According to DFT (r2SCAN), C₃W₂Yb₂ [#12] has a net magnetic moment μ of 0.1 Bohr magnetons per atom.
At the DFT (r2SCAN) level, Cr₃GaPd₁₂ [#123] shows a net magnetic moment μ of 0.0 Bohr magnetons per atom.